DFT results

Compound & Symmetry & System & Method & Remark & Result \\
\hline
Ru solute atom at a CSL interface of Mo(110) and Ti(0001) & - & one impurity atom per 1.05 nm², near-coincidence match of 15:14 surface cells, in-plane rotation 0.4°, misfit accommodated by straining the titanium 1.4% and -0.6% & PBEsol & the same calculation in r2SCAN missed its lab check; an idealized interface, with no sites tried inside the Ti; the partner has distorted; may depend strongly on the coverage; a lower, rearranged form isn't counted & free-surface minus interface segregation energy per solute atom (Rice-Wang, negative = embrittling), with the solute on the Ti fracture surface 1.66 eV \\
4H-SiC & P63mc & Si on C's site next to Si on C's site, 4H polytype, charge +1, spin 1/2, on the hexagonal site of C and the hexagonal site of C, about Cs symmetry, nucleus: C with 4 Si at 1.87 to 1.90 Å, 3.22 Å from the atom with the most spin, mean of 2 alike & r2SCAN on HSE06 geometries & in a test radical the isotropic part was over 25% off the all-electron value & isotropic ¹³C hyperfine coupling constant 24.9 MHz; dipolar part of the ¹³C hyperfine interaction, (A∥ − A_iso)/2 10.7 MHz \\
4-atom Re cluster on CH3-terminated Si(111), with one CH3 per top-layer Si atom & - & lowest total energy among the structures sampled, no cluster-surface reaction & PBEsol & the same calculation in r2SCAN+rVV10 missed its lab check; may include a change of the surface itself & ΔE per atom relative to bulk metal 4.72 eV; average energy per atom needed to remove all atoms of the cluster from the surface to vacuum as free atoms 4.07 eV \\
monoclinic HfO2 & P21/c & Cu substituting for Hf, spin-1/2 defect with net charge -2, Cu in an off-center position & PBEsol (partly with r2SCAN force constants) + T-matrix & not checked against measurements; the defect's scattering is probably a little low; a charged defect's resonance can depend on the cell's size; leaves out scattering by the defect's spin or reorientation; the host's anharmonic force constants fit less well than usual & minimum resonant phonon-scattering frequency, sharp or broad, from the phase shifts δ(ω) 3.0 THz \\
wurtzite GaN & - & Ca–B complex (Ca_{Ga}–B_{Ga}), charge -1, atom: Ca with 5 N at 2.22 to 2.89 Å, part of the defect & PBEsol ΔSCF on r2SCAN geometries & such values missed their lab check, which had only other elements & Ca 2p core-level binding energy shift relative to substitutional Ca on the Ga site in charge state -1 0.38 eV \\
wurtzite AlN & P63mc & Sc on Al's site next to Y on Al's site, in its lowest form at each charge & HSE06 & the pair may not be bound; not checked against measurements & ε(+1/0) − E_v 0.10 eV; shift per unit pressure of the (+1/0) defect level measured from the valence band edge, E_T − E_V 1 meV/GPa; pressure dependence of the (+1/0) level depth below E_C, d(E_C − E_T)/dP 42 meV/GPa \\
amorphous indium gallium zinc oxide with an atomic ratio of In:Ga:Zn = 2:3:1 & - & O atom (neighbours Zn at 1.98 Å (which has 4 O), In at 2.08 Å (4 O), Ga at 2.20 Å (4 O), In at 2.39 Å (6 O); 1.7 Å from the defect) at an O vacancy with one H 4.0 Å away (charge 0; as H on metal; the missing O was bonded to 2 In and 2 Ga; the metals nearest to the vacant site are In at 1.7 Å, Zn at 1.8 Å, Ga at 2.2 Å, Ga at 3.2 Å and Ga at 3.6 Å) & HSE06 on r2SCAN geometries & a learned potential made the glass; it may ionize in a larger cell; this form is never the stable one in HSE06 & s contribution to the local spin moment in the PAW sphere 0.007 electrons; l = 1 projected spin population in the atom's PAW augmentation sphere 0.094 electrons \\
adsorbate-free Ta (110) facet & - & C atom (in C2H5Ga; bonded to 3 H and C) of reacted GaEt3 (split into C2H5Ga (on Ta), C2H5 (on Ta), C2H4 (on Ta) and H (on Ta)), 0.81 nm⁻² coverage & RPBE ΔSCF on r2SCAN+rVV10 geometries & not checked against measurements; other products may be lower; the hole is probably overscreened in this small cell; a charge-transfer final state, so the main line may lie higher & C 1s CLS (reference: C bonded to 3 H and C in gas-phase Et3Ga, work function φ of the adsorbate-free surface added) -0.67 eV \\
Mg1 O1 & Fm-3m & vacancy–Al complex (v_{Mg}–Al_{Mg}), charge-state-specific ground-state geometry & HSEsol & the supercell may bias an open shell's anisotropy; not checked against measurements & minimum eigenvalue of the elastic dipole tensor P(q = +1), electron chemical potential at the VBM (positive for a defect that expands the host) -4.1 eV; second-largest principal value of the elastic dipole tensor P_ij at q = +1 with the Fermi level at the valence band edge (positive sign for expansion) -2.7 eV; maximum eigenvalue of the elastic dipole tensor P_ij for q = +1 and E_F = E_VBM (positive = expansive) -0.5 eV \\
gas-phase ligand exchange between MoOF4 and SiH2I2 to form MoOF3I and SiH2FI & - & - & ωB97X-D3(BJ) & - & reaction entropy ΔS_r (298 K, 1 bar) 18.5 J/(mol K); reaction zero-point energy change ΔE_ZPE 0.5 kJ mol⁻¹ \\
amorphous indium gallium zinc oxide with an atomic ratio of In:Ga:Zn = 1:4:1 & - & Zn atom (bonded to 5 O and 1 H; to 5 O without the defect; 1.86 Å from the defect) at an O vacancy holding two H (charge 0; as two H on metals; the missing O was bonded to 3 Ga and 1 Zn; nearest metals Ga at 1.7 Å, Ga at 2.0 Å, Ga at 2.4 Å, Zn at 2.7 Å and Ga at 3.5 Å) & r2SCAN & such values missed their lab check; a learned potential made the glass & electric quadrupole interaction constant C_Q(⁶⁷Zn) -29.2 MHz; η (EFG) 0.76 \\
uncovered, distorted (100) face of TaN in its cubic phase & - & F atom (bonded to C; F-C 1.35 Å; one of 2 alike) of intact adsorbed hexafluorobutadiene, 0.65 nm⁻² coverage & RPBE ΔSCF on r2SCAN+rVV10 geometries & its lab check passed, but had no case like this; the thin slab distorts; the surface is metastable, as it has a lower form; the slab is probably too thin, so it may be 0.4 eV off; at best metastable, as a reacted form is lower & F 1s core-level binding energy (CLBE, Fermi-level reference, aligned to one measured peak) 687.16 eV \\